Calculated properties

rhombohedral ruthenium cobalt silicide (Ru₃Co₅Si₈) (R3), iridium substitutional on cobalt (next to 7 Si), substitution level 1/10
functional: DFT-PBEsol
spin polarisation near the Fermi level: -7.44 %
largest spin moment on one atom: 0.392 μB